First-principles data

compound & symmetry & method & remark & result \\
\hline
BaNiN & P4$_{2}$/mmc & DFT-r2SCAN & - & size of the spin polarisation at Fermi level 7 % \\
LaBiMn$_{2}$O$_{6}$ & R3 & DFT-r2SCAN & - & size of the spin polarisation at Fermi level 100 %; lead of parallel spins over the best other order 66.5 meV per magnetic atom \\
La2Cd & I4/mmm & DFT-r2SCAN & - & size of the spin polarisation at Fermi level 2 % \\
Ti$_{3}$O$_{5}$ & C2/m & DFT-r2SCAN & the magnetic order is undecided & size of the spin polarisation at Fermi level 24 % \\